Computed values

Ti₄AlC₂S (11-20) (space group P-6m2), 7.8 Å thick by HISS -> theoretical band gap 0.00 eV
Ru₃Ir (100) (space group Pmmn), 6.4 Å thick by HSE06 -> theoretical band gap 0.00 eV
Ba3MgLa3Se8 (space group R-3m), neutral Ba vacancy, 30-atom cell by AM05 -> density of states within about 0.4 eV of the Fermi level 0.006 states/eV per atom
In₈Al₂As₈BiSb (space group Pm) by PET-MAD-S 1.6+D3(BJ) (machine-learned potential) -> volume 28.4 Å³ per atom
SrLa2Ag (space group P4mm), (110) surface, 10.6 Å film by r2SCAN -> surface energy 0.61 J/m²
LaSc₂Ga₂ (100) (space group I4/mmm), 6.6 Å thick by HSE06 -> theoretical band gap 0.00 eV
CaAgCuSi₂ (100) (space group I-4m2), 4.1 Å thick by r2SCAN+rVV10+SOC -> surface energy 1.28 J/m²
TaNb₁₁ (001) (space group Immm), 4.9 Å thick by r2SCAN+SOC -> work function 3.54 eV
ordered Sn₀.₄Ge₀.₂Si₀.₄ (space group P1), point defect Ga_Sn (site 2 of 4), 1 out of 12 by r2SCAN (remark: doubtful) -> substitution energy -0.06 eV
Y₇Pt₂Se₂ (010) (space group Imm2), 7.5 Å thick by HSE12 -> density of states within about 0.2 eV of the Fermi level 0.860 states/eV per atom
Cd2SeTe (space group P4/nmm), (100) surface, 4.2 Å film by r2SCAN+D4 -> ionization energy 4.96 eV
ordered Ga₁.₅Al₁.₅BP₄ (space group R3m), point defect Se_P (site 1 of 8), 1 out of 24 by r2SCAN -> lattice constant a 3.732 Å, lattice constant c 73.11 Å, mean distance from the doped site to its nearest neighbour 2.039 Å, change in volume per atom 0.998 %
Co₃NiCu₃ (100) (space group I4mm), 6.2 Å thick by PET-OMat-S (machine-learned potential) -> surface energy 2.14 J/m²
CaLaZnIn, (110)-oriented slab, film thickness ~8 Å by HSE06 -> work function 3.46 eV
ordered Zr₀.₅Ti₀.₅FeIrAl (space group P-4m2), point defect Pt_Fe, 1 out of 8 by r2SCAN -> theoretical gap between filled and empty levels 0.000 eV
RuPdGa₂ (space group Fm-3m) by r2SCAN -> formation energy -0.46 eV per atom
CaSnSeS (space group I-4m2) by PET-MAD-S 1.6+D3(BJ) (machine-learned potential) -> formation energy -1.45 eV per atom
LaZrTe₃ (110) (space group C2/m), 7.8 Å thick by r2SCAN -> electron affinity 4.49 eV
La₅GaSe₄ (space group I4/m) by MACE-MPA-0 (machine-learned potential) -> lowest optical phonon at the zone centre (negative if imaginary) 67.39 cm⁻¹
WMoO6 (space group Pm), sheet, 2 layers by SG4 (remark: doubtful) -> electron affinity 6.76 eV
Ga₄Al₃Sb₇ (space group R3) by HSE06 -> theoretical widest gap near the Fermi level 1.340 eV, theoretical gap between filled and empty levels 1.340 eV
MgRu₂Al₃ (space group P4/mmm), point defect Pb_Mg, 1 out of 9 by SG4 -> density of states within about 0.4 eV of the Fermi level 0.280 states/eV per atom
Ba₂LaCu₃O₇ (space group P4mm), point defect Cl_O (site 3 of 4), 1 out of 28 by r2SCAN (remark: doubtful) -> substitution energy 1.50 eV
NbPtCu (space group P-6m2), point defect Va_Pt⁰, 36-atom supercell, elemental reference states by r2SCAN (remark: doubtful) -> formation energy 2.11 eV
ZnWO₄ (space group P2/c), point defect Ga_W, 1 out of 4 by PBEsol -> substitution energy 7.94 eV
ZrMo₂SiC₄ (11-20) (space group P3m1), 5.1 Å thick by HSE06 -> theoretical band gap 0.00 eV
Mg₆LaCu₂ (space group P4/mmm) by PBEsol (remark: doubtful: the k-mesh, or the interpolation on it, may be too coarse) -> density of states within about 0.4 eV of the Fermi level 0.570 states/eV per atom
ZrPd₉Au₂ (space group P4/mmm), point defect Cu_Au, 1 out of 4 by HSE06 -> density of states within about 0.4 eV of the Fermi level 0.531 states/eV per atom
Al₂TiO₅ (space group Cmc2₁), point defect Zn_Al (site 1 of 2), 1 out of 12 by PBEsol -> net spin moment of the cell 1 μB, largest spin moment on one atom 0.197 μB
ordered Sc₀.₁₂₅In₀.₈₇₅N (space group C2/m), point defect C_N (site 1 of 4), 1 out of 16 by r2SCAN -> substitution energy 3.31 eV
CdSn₂Te₃ (space group I4/mmm) by r2SCAN -> density of states within about 0.4 eV of the Fermi level 0.183 states/eV per atom
ZnSnSb₂ (space group I-42d), point defect Cd_Zn, 1 out of 8 by HSE06 (remark: doubtful: it includes the strain energy of another functional's geometry) -> substitution energy 0.18 eV